Computed values

| crystal | symmetry | functional | remark | enthalpy of mixing ΔH_mix from the Cmc21 end members Bi2OSe2 and Sb2OSe2 [meV atom⁻¹] |
|---|---|---|---|---|
| BiSbOSe2 | Cmc21, no. 36 | DFT-HSE06 | doubtful: it includes the strain energy of another functional's geometry | 17.37 |